Calculated properties

* CdLi2Br4 (Cmmm): QSGW with the vertex bandgap E_g (QSGW + vertex) 5.75 eV, smallest direct gap in vertex-corrected quasiparticle self-consistent GW 5.78 eV
* Au3AsS3 (R3c), temperature: 600, carriers: electrons, doping: 19: r²SCAN thermoelectric power factor (PF) anisotropy ratio, best/worst axis, with electron doping optimised for the best axis (AMSET, T = 600 K) 1.1, maximum figure of merit zT under electron doping at 600 K using an assumed lattice thermal conductivity 1.71, deformation potential Ξ of the conduction band 0.7 eV, ε_inf specified in the AMSET settings 9.3
* Ag2AuTaS4 (Pmn21): r²SCAN+rVV10 net magnetic moment μ 0.00 μB per atom
* Cs4Te3O9 (C2): HSE06 net magnetic moment μ 0.00 μB per atom